First-principles data

PBEsol run on InGa4Sb5 [Imm2] finished: VRH shear modulus G = 28.28 GPa, aggregate Young's modulus Y (VRH) = 71.23 GPa, Poisson's ratio (Voigt–Reuss–Hill average) = 0.260, theoretical Vickers hardness (Hv, empirical model) = 4.270 GPa, polycrystalline longitudinal sound velocity = 3.939 km s⁻¹, speed of sound (shear waves, polycrystal) = 2.245 km s⁻¹